Calculated properties

Q: What does HSE06 give for the carbon-yttrium pair (C_{Al}–Y_{Al}) in corundum (Al2O3) (charge 0, spin 1/2, about C1 symmetry, nucleus: O with 4 Al at 1.84 to 1.97 Å, 2.54 Å from the atom with the most spin)?
A: The oxygen-17 hyperfine interaction tensor eigenvalue closest to zero is -3.37 MHz, the ¹⁷O A-tensor eigenvalue of intermediate magnitude is -3.59 MHz, the largest-magnitude principal value of the ¹⁷O hyperfine tensor is -12.0 MHz and the core correction A1c to the ¹⁷O Fermi-contact hyperfine coupling is 1.80 MHz.

Task: estimate the HSE06 result for the fluorine-indium pair (F_{O}–In_{Hf}) in monoclinic HfO2 (charge +1, spin 1/2, on the O site with 3 Hf at a mean 2.08 Å, about C1 symmetry, nucleus: O with 2 Hf at 2.04 to 2.10 Å and 1 In at 2.09 Å, 2.81 Å from the atom with the most spin).
Answer: oxygen-17 hyperfine interaction tensor eigenvalue closest to zero 0.42 MHz, ¹⁷O A-tensor eigenvalue of intermediate magnitude 0.68 MHz, largest-magnitude principal value of the ¹⁷O hyperfine tensor -14.5 MHz and core correction A1c to the ¹⁷O Fermi-contact hyperfine coupling 3.90 MHz

Task: estimate the HSE06 result for Pt on Zr's site in monoclinic ZrO2 [P21/c] (charge -3, spin 1/2, about C1 symmetry, nucleus: O with 3 Zr at 2.10 to 2.19 Å and 1 Pt at 2.33 Å, 2.33 Å from the atom with the most spin) (remark: this charge is never the stable one).
Answer: oxygen-17 hyperfine interaction tensor eigenvalue closest to zero -62.6 MHz, ¹⁷O A-tensor eigenvalue of intermediate magnitude -63.1 MHz, largest-magnitude principal value of the ¹⁷O hyperfine tensor -134 MHz and core correction A1c to the ¹⁷O Fermi-contact hyperfine coupling 19.4 MHz

Q: What does HSE06 give for the fluorine-hafnium pair (F_{O}–Hf_{Ge}) in alpha-quartz GeO2 [P3121, #152] (charge 0, spin 1/2, about C1 symmetry, nucleus: O with 2 Ge at 1.74 to 1.75 Å, 3.37 Å from the atom with the most spin) (remark: this charge is never the stable one)?
A: The oxygen-17 hyperfine interaction tensor eigenvalue closest to zero is -10.4 MHz, the ¹⁷O A-tensor eigenvalue of intermediate magnitude is -10.4 MHz, the largest-magnitude principal value of the ¹⁷O hyperfine tensor is -13.6 MHz and the core correction A1c to the ¹⁷O Fermi-contact hyperfine coupling is 0.48 MHz.